Computed values

With r²SCAN+rVV10, we obtain for a hexagonal Co(0001)/hexagonal InN(0001)A junction (remark: this method failed a lab check: work of separation) a work of separation (WoS) of 3.06 J m⁻².
Calculations on P42/mnm MnF2(100) on F-43m GaAs(110) with r²SCAN+rVV10 yield a work of separation (WoS) of 0.286 J m⁻², a minimum atom–atom distance between film and substrate of 3.01 Å and an interface dipole potential of 0.535 eV.
With r²SCAN+rVV10, we obtain for a trigonal SnS2(0001)/rhombohedral Bi2Se3(0001) junction a work of separation (WoS) of 0.225 J m⁻², a minimum atom–atom distance between film and substrate of 3.47 Å and an interface dipole potential of 0.0113 eV.
With r²SCAN, we obtain for ZrYN2 (R-3m, rhombohedral) a shear modulus of 156 GPa and a Young modulus of 378 GPa.